Calculated properties

Formula	Symmetry	System	Method	Remark	Result
Ti3FeAl4	P4/mmm	on the lattice of Mn3FeAl4	DFT-PBEsol	-	lowest optical phonon at the zone centre (negative if imaginary) 149.6 cm⁻¹
1T-SiTe2	-	-2% uniaxial strain along [11-20]	optB88-vdW	-	lowest optical phonon at the zone centre (negative if imaginary) 82.80 cm⁻¹
LuAlTa2O8	Cmmm	-	DFT-PBEsol	-	lowest optical phonon at the zone centre (negative if imaginary) 11.34 cm⁻¹; mean electronic relative permittivity 4.854; long-wavelength refractive index (mean over directions) 2.203
Ga4BAs5	I-4m2	-	PET-OMat-S+D3(BJ) (machine-learned potential)	-	lowest optical phonon at the zone centre (negative if imaginary) 55.88 cm⁻¹
ordered MnHgS0.5Te1.5	R3m	-	MACE-MPA-0 (machine-learned potential)	-	lowest optical phonon at the zone centre (negative if imaginary) 19.45 cm⁻¹
BeCd2S3	P3m1	-	DFT-r2SCAN	-	lowest optical phonon at the zone centre (negative if imaginary) 26.81 cm⁻¹; mean electronic relative permittivity 5.358; long-wavelength refractive index (mean over directions) 2.315
SrRhGe3	I4mm	at 5 GPa	SevenNet-0 (machine-learned potential)	-	lowest optical phonon at the zone centre (negative if imaginary) 59.98 cm⁻¹
Zr2ZnGa5	Cmmm	-	DFT-PBEsol	-	lowest optical phonon at the zone centre (negative if imaginary) -28.64 cm⁻¹
ordered CsAgSe0.5Te0.5	P4mm	-	DFT-r2SCAN	-	lowest optical phonon at the zone centre (negative if imaginary) 12.59 cm⁻¹; mean electronic relative permittivity 5.692; long-wavelength refractive index (mean over directions) 2.386
Cu2ZnSiS2Te2	C2	+1.5% biaxial strain in the (001) plane, other dimensions held	DFT-r2SCAN	-	lowest optical phonon at the zone centre (negative if imaginary) 69.25 cm⁻¹
ordered Rb0.5K0.5Sr0.75Ca0.25Sb	Fmm2	-	DFT-PBEsol	-	lowest optical phonon at the zone centre (negative if imaginary) 32.45 cm⁻¹
V2O	P-3m1	-	SevenNet-l3i5 (machine-learned potential)	doubtful: it relaxed to a cell whose proportions differ from the given one's by over 8%	lowest optical phonon at the zone centre (negative if imaginary) 245.2 cm⁻¹
chalcopyrite MgSiP2	I-42d	on the lattice of CdSiP2	DFT-r2SCAN	-	lowest optical phonon at the zone centre (negative if imaginary) 133.7 cm⁻¹
MgZnGeS4	I-4	on the lattice of CdZnGeS4	DFT-r2SCAN	-	lowest optical phonon at the zone centre (negative if imaginary) 109.2 cm⁻¹; mean electronic relative permittivity 4.958; long-wavelength refractive index (mean over directions) 2.227; birefringence (extraordinary less ordinary index) 0.070
cubic Ca2Ge	-	-	DFT-HSE06	-	lowest optical phonon at the zone centre (negative if imaginary) 162.3 cm⁻¹
Hf2TiS3Se3	P3m1	-	r2SCAN+D3(BJ)	-	lowest optical phonon at the zone centre (negative if imaginary) 19.04 cm⁻¹